Crystal  Case  Theory  Remark  Core-level Bi 4f7/2 binding energy (from the vacuum level, calibrated to one measured line) [eV]
gaseous tris(tert-butoxo)bismuth (Bi(OtBu)3)  Bi atom (bonded to 3 O), isolated molecule  HSE06 ΔSCF on r²SCAN+rVV10 geometries  its lab check passed, but lacked some of these elements; its calibration, in a metal, may not carry over  164.72